DFT results

r²SCAN gives lithium mercury aluminum sulfide (Li2HgAl2S5) (space group C2) a bulk elastic modulus of 48 GPa.
PBE0 gives Be2MgO8P2 (space group C2/c) a theoretical min. direct gap of 8.56 eV and a density of 2.68 g/cm3.
r2SCAN+rVV10 gives CsAgHg2Si2Te6 (space group P-1) a density of 5.78 g/cm3, an energy above the convex hull of competing phases of 35 meV atom⁻¹ and a cohesive energy (E_coh) of 2.80 eV/atom.
r²SCAN gives sodium zinc nickel oxide (Na2ZnNiO4) (space group C2/c) a density of 4.87 g/cm3, an energy above the convex hull of competing phases of -20 meV atom⁻¹ and a cohesive energy (E_coh) of 3.92 eV/atom.
r²SCAN gives the (121) face of GeO6SnSr2 (space group I4/m) a surface energy of 1.20 J/m^2.
HSE06+D3 predicts that the Rh-Pd-In-Ga compound RhPd4In4Ga (space group R3m) has a cell volume per atom of 15.9 A^3/atom.
r²SCAN gives GeO4Ti (space group Pmn2_1) an electronic part of the relative permittivity at the r²SCAN level of 5.38.
r2SCAN+rVV10 predicts that the (110) face of Au2S3Si (space group C222) (remark: may be polar) has a surface energy of 0.50 J/m^2.